Simulation summary

[r2SCAN] diamond cubic elemental silicon, substitutional Ti atom (Ti_Si), overall spin moment 0 μB when the defect charge is 0, 1 μB when it is -1 (remark: one charge would lose its carrier to a band): generalized coordinate change ΔQ, charge states 0/-1 = 0.54 amu^½ Å, maximum atomic displacement between charge states 0 and -1 = 0.02 Å
[optB88-vdW//rev-vdW-DF2] SiH3SiHSiH3* → SiH3SiH* + SiH3* on Si-terminated NiSi2(111) (remark: not checked against measurements): reaction energy with each species adsorbed separately = -0.22 eV
[r2SCAN] amorphous InGaZnO4, Ga atom (bonded to 4 O; 2.92 Å from the defect) at interstitial H (charge -1; as a hydroxyl; nearest metals Ga at 2.5 Å, Ga at 2.5 Å, Ga at 2.8 Å, Ga at 2.9 Å and In at 3.0 Å) (remark: such values missed their lab check; a learned potential made the glass; metals trap two of the electrons, and in HSE06 such forms are almost never as stable as charge +1; includes a lasting rearrangement of the glass; the sign means little, as η is near 1): C_Q(⁷¹Ga) = 13.0 MHz, asymmetry parameter η of the electric field gradient tensor = 0.98
[r2SCAN] S segregated at the Σ7 (321)[-111] symmetric tilt grain boundary in fcc Cu, Cu substitutional site, 1.1 Å off the boundary plane, 1 solute/0.96 nm² (remark: this method missed its lab check): E_seg vs. substitutional solute in bulk Cu (E_seg < 0: segregation favored) = -0.74 eV
[LDA on r²SCAN+rVV10 geometries] wurtzite Al0.67Sc0.33N(0001) thin-film capacitor with its top and bottom Pt(111) electrodes shorted together, 8 cation planes thick, ordered alloy with zigzag chains of the rarer cation, fcc Pt strained to fit the film, abrupt single-domain model, with Si in place of all the outermost cations at its top interface, polarized toward the top interface (remark: the same calculation in HSE06 missed its lab check; an electrode reconstructed): electron Schottky barrier height with polarization pointing away from the interface = 1.37 eV, electron barrier Φe at the interface with positive bound polarization charge = 2.04 eV, hole barrier height for polarization directed away from the interface = 1.32 eV, p-type SBH (polarization into the interface) = 0.66 eV
[r²SCAN+rVV10] MeSH adsorbed on α-cristobalite SiO2(101) with 4.9 single silanols per nm², coverage 0.61 per nm², intact (remark: this method missed its lab check): adsorption energy (negative if bound) = -0.54 eV
[ωB97M-V//ωB97X-D3(BJ)] gaseous W(NtBu)2(NMe2)2, name: bis(tert-butylimido)bis(dimethylamido)tungsten (BTBMW): N 2p character of the orbital vacated on vertical ionization = 81 %, H 1s character of the orbital vacated on vertical ionization = 14 %, rms radius of the orbital vacated by ionization without geometry relaxation = 2.5 Å
[r²SCAN ΔSCF on r²SCAN+rVV10 geometries] InP(100)-(2×2), ending in P dimers with one H each, surface P atom (bonded to H, P and 2 In; 0.4 Å below the surface's top heavy atom; one of 4 alike) (remark: its lab check passed, but had no case like this): P 2p3/2 ionization potential (IP, relative to vacuum, aligned to one experimental line) = 134.31 eV, ΔEB(P 2p3/2) relative to the substrate line = 1.15 eV, P 2p3/2 CLS in the initial-state approximation, relative to the substrate peak = 0.68 eV, relaxation contribution to the P 2p3/2 chemical shift with respect to the substrate peak = 0.47 eV
[PBEsol] AlN (wurtzite), Zn content 12.5% and Ti content 12.5% of cation sites, stress-free, Al36Zn6Ti6N48 SQS supercell, one configuration, monodomain (remark: not checked against measurements): C11 = 332 GPa, C12 = 141 GPa, C13 = 119 GPa, C33 = 279 GPa, C44 = 93 GPa
[optB88-vdW//rev-vdW-DF2] H transfer from HCOOH* to hfac* to form Hhfac* and HCOO* on the Ru(0001) surface, Hhfac: hexafluoroacetylacetone (enol), hfac: hexafluoroacetylacetonate (remark: the same calculation in rev-vdW-DF2 missed its lab check; a lower minimum lies just before the saddle): reaction barrier referenced to the separately adsorbed reactants = 0.02 eV
[transition-state theory with Eckart tunneling on PW6B95-D3(BJ)//ωB97X-D3(BJ)] gas-phase reaction HfCpCl3 + cyclo[CH2SiH2CH2SiH2] → Hf(CH2SiH2CH2SiH2(cyclo[CHCHCHCHCH]))Cl3, second reactant: a molecular model of a carbosilane ring of two Si; surface modeled: a low-k organosilicate (remark: not checked against measurements; another of the model's groups binds in the highest saddle, which may lie too low): log10 k at 100 °C (high-pressure limit, k in cm³ molecule⁻¹ s⁻¹) = -44.1, log10 k at 200 °C (high-pressure limit, k in cm³ molecule⁻¹ s⁻¹) = -38.2, log10 k at 300 °C (high-pressure limit, k in cm³ molecule⁻¹ s⁻¹) = -34.3, log10 k at 400 °C (high-pressure limit, k in cm³ molecule⁻¹ s⁻¹) = -31.6
[PBEsol on r²SCAN geometries] ruthenium monoaluminide (No. 221), Al diffusion via vacancies, diffusion of a constituent element (remark: not checked against measurements; a structure wasn't relaxed in its final electronic state; activation energies built on it missed their lab check): migration barrier in all three dimensions = 3.18 eV
[RPBE//rev-vdW-DF2] decomposition of CH3CH2CH2* into CH3CH2CH* and H* over Si/Ti-terminated TiSi2(131) in the C54 phase (lattice constants ordered a < b < c) (remark: not checked against measurements): reaction energy with each species adsorbed separately = 0.12 eV
[r²SCAN+rVV10] perovskite-type CaTiO3, (001) layer, -2% equibiaxial strain, Pm space group, pc axes a ≤ b (remark: not checked against measurements): lattice parameter a = 3.733 Å, b lattice parameter = 3.733 Å, lattice constant c = 3.886 Å, volume per formula unit = 54.14 Å^3, mean bridging-anion bond angle between neighbouring octahedra = 153.2 °, largest absolute difference between a cell angle and 90° = 0.9 °
[r²SCAN+rVV10] SeWS/SWSe bilayer of Janus WSSe in the AbA BcB configuration, stacking notation starts at the bottom, capitals mark anions (remark: not checked against measurements): sheet density of electrons donated by the lower layer to the upper layer = 1.98 ×10¹² cm⁻²
[PBEsol] wurtzite Al0.75Sc0.25N with 4.17% of the anions replaced by P, zero external stress, random alloy modelled by one Al36Sc12P2N46 SQS (remark: not checked against measurements): lattice parameter a = 3.257 Å, c = 5.027 Å
[r2SCAN] HfZrO4 (Pc), Co migration by the interstitial mechanism, an ordered alloy, path: the lowest for long-range travel along one line, charge 0 (remark: a rival form or path lies close; the supercell may bias an open shell's anisotropy; not checked against measurements): lowest principal value of the migration dipole tensor, P_saddle − ⟨P_ground⟩ with the ground state averaged over its orientations (positive when it dilates the lattice) = 2.4 eV, ΔP2 (ΔP1 ≤ ΔP2 ≤ ΔP3), principal values of the saddle-point elastic dipole minus the orientation-averaged ground-state dipole, positive = expansive = 7.0 eV, largest eigenvalue of ΔPij = Pij(saddle) − ⟨Pij(ground state)⟩ averaged over orientations (positive for lattice expansion) = 12.9 eV
[r²SCAN-D4//ωB97X-D3(BJ)] gas-phase dissociation GeMe3(NEt2) → GeMe2(NEt2) + CH3 (remark: not checked against measurements): bond dissociation energy (BDE) at 0 K = 2.95 eV
[PBEsol on HSE06 geometries] 4H-SiC/SiO2 heterostructure formed on the polar faces (model no. 4), C dangling bond (backed by three C, a C on a Si site of the top layer) with N in place of the C (charge +1; spin moment 1 μB; 1.1 Å into the 4H-SiC from the interface at the Si face (0001) of 4H-SiC; nearest its centre are N at 0.0 Å, C at 1.5 Å and C at 1.5 Å) in a stack (remark: atoms' shifts narrowly missed their lab check; one small model of the interface): defect-induced ΔEB(C 1s) (initial state, averaged over 3 atoms 1.5 Å from the defect center) = 1.64 eV, defect-induced ΔEB(Si 2p) (initial state, averaged over 3 atoms 2.8 Å from the defect center) = 0.64 eV, defect-induced initial-state ΔEB(C 1s) for one atom at a distance of 2.8 Å from the defect center = 0.58 eV, defect-induced ΔEB(Si 2p) (initial state, averaged over 4 atoms 3.0 Å from the defect center) = 0.62 eV, defect-induced ΔEB(Si 2p) (initial state, averaged over 2 atoms 3.1 Å from the defect center) = 0.60 eV, defect-induced ΔEB(O 1s) (initial state, averaged over 3 atoms 3.6 Å from the defect center) = 0.44 eV
[rev-vdW-DF2] solid Sn(C12H28NP2Te2)2 (C12H28NP2Te2 has SMILES CC(C)P(=[Te])(N=P([Te-])(C(C)C)C(C)C)C(C)C), molecular crystal, space group C2/c, 4 formula units per primitive cell: average Sn–Te bond length = 3.039 Å, shortest nonbonded H...H distance between molecules = 2.10 Å, shortest C···H contact between neighbouring molecules = 2.71 Å, shortest Te···H contact between neighbouring molecules = 3.08 Å, shortest Te···Sn contact between neighbouring molecules = 3.56 Å
[r²SCAN ΔSCF on r²SCAN+rVV10 geometries] Ir(111) with a quarter monolayer of O adsorbed at fcc hollows in a (2×2) pattern, Cl atom (bonded to W; Cl-W 2.31 Å) of intact adsorbed WCl5, surface coverage 0.98 nm⁻² (remark: not checked against measurements; a bond of the surface opens): Cl 2p3/2 binding energy plus the adsorbate-free surface's work function minus the 2p3/2 binding energy of Cl bonded to H in gaseous HCl = -3.89 eV, Cl 2p3/2 BE shift, initial-state part (adsorbate-free surface WF added, reference: Cl bonded to H in gas-phase HCl) = -0.01 eV, final-state term of ΔBE(Cl 2p3/2) vs. Cl bonded to H in gas-phase HCl, after adding the work function Φ of the adsorbate-free surface = -3.88 eV
[transition-state theory on HSE06-D3(BJ)//r²SCAN+rVV10] amorphous Si3N4 surface with 4.3 NH2 nm⁻² and 4.3 NH nm⁻², MoF6 adsorbed, 1.16 nm² supercell (remark: not checked against measurements; one patch of a glass that a learned potential made; the slab has a lower form): kB T² d ln k_des/dT for molecular desorption at 250 °C = 1.02 eV, decadic logarithm of the molecular desorption rate constant in s⁻¹ at 150 °C = 5.4, decadic logarithm of the molecular desorption rate constant in s⁻¹ at 250 °C = 7.8, decadic logarithm of the molecular desorption rate constant in s⁻¹ at 350 °C = 9.3, decadic logarithm of the molecular desorption rate constant in s⁻¹ at 450 °C = 10.4
[HSE06//r²SCAN+rVV10] restructured bare (010) surface of β-Ga2O3 following adsorption of 10.2 molecules of HCl per square nanometer, 1.37 nm² surface cell (remark: a rebuilt layer, which a real surface needn't reach): vacuum-referenced VBM of the slab's upper half = -8.59 eV, lowest empty level of the top half of the slab, measured from vacuum = -3.65 eV
[r2SCAN] intermetallic Rh4Pb5 (No. 69), crystal structure from r²SCAN, cell edges a, b, c in order of increasing length: specific Sharvin conductance, (001) plane = 0.346 ×10¹⁵ S/m², specific Sharvin conductance, (100) plane = 0.237 ×10¹⁵ S/m², specific Sharvin conductance, (010) plane = 0.221 ×10¹⁵ S/m², specific Sharvin conductance, (110) plane = 0.241 ×10¹⁵ S/m², specific Sharvin conductance, (101) plane = 0.243 ×10¹⁵ S/m², specific Sharvin conductance, (011) plane = 0.251 ×10¹⁵ S/m²
[r2SCAN] RhAl (Pm-3m), free-standing 2.95 nm thick (110) film, 14 atomic layers (remark: not checked against measurements): excess energy with respect to bulk at 0 K = 0.110 eV per atom, surface excess energy based on nominal area at 0 K = 1.96 J m⁻²
[r2SCAN] Ir adatom on the Si-terminated IrSi(011) surface (MnP structure), most stable bulk-truncated termination (remark: not checked against measurements; the perfect crystal would probably distort at 0 K; uses lower magnetic states in which it wasn't relaxed; the crystal distorts easily, so it may depend on the cell): Vineyard attempt frequency across [100] = 4.6 THz, TS imaginary frequency, magnitude, across [100] = 1.4 THz
[B2GP-PLYP-D3(BJ)//ωB97X-D3(BJ)] gas-phase dissociative electron attachment e⁻ + HfMeF → HfMe⁻ + F (remark: not checked against measurements; the spin-orbit correction may lower a closed shell slightly too much): thermodynamic threshold energy at 0 K = 6.81 eV
[HSE06] V_O with added H near the a-Al2O3/a-In3GaZn2O8 interface, z = 2.6 Å into amorphous In3GaZn2O8, with z = 0 at interface 1 (remark: one site in one model; one charge is only metastable; the glass itself may hold the carrier; the passivant doesn't stay bonded at the defect; includes a wider rearrangement of the stack; its depth differs with its charge; this method missed its lab check): ε(+3/+1) − E_VBM, a-In3GaZn2O8 = 2.36 eV
[r²SCAN + spin-orbit coupling] ScIr3Si7 (R-3c), r2SCAN structure (remark: its Fermi surface is small, so slight doping could change this greatly): vF (Fermi-surface average) = 3.07 ×10⁵ m/s
[CCSD(T)//ωB97X-D3(BJ)] dissociative attachment process e + SO2H2 → H⁻ + HSO2 in the gas phase (remark: not checked against measurements): thermodynamic threshold energy at 0 K = 2.28 eV
[HSE06] yttrium osmium boride (Y3Os8B6) (No. 69), crystal structure from r²SCAN, cell edges a, b, c in order of increasing length: specific Sharvin conductance, (111) plane = 0.431 ×10¹⁵ S/m²
[r2SCAN] aluminum(III) oxide (No. 167), corundum structure, uniaxial strain perpendicular to (11-20), in-plane lattice parameters fixed (remark: past the first instability in r2SCAN): deformation energy ΔE at 15% strain in tension = 218.2 meV per atom, deformation energy ΔE at 16.5% strain in tension = 252.2 meV per atom, deformation energy ΔE at 18% strain in tension = 282.9 meV per atom